WSi2 (Fm-3m) was studied in DFT-PBE (remark: doubtful), where its mean Fermi velocity ⟨vF⟩ equals 4.650 10⁵ m/s.
Within HSE06@PBE, triclinic Li2BiAsF12 (No. 2) (-0.5% uniaxial strain along [001]) is found to have a calculated VBM–CBM gap of 4.93 eV.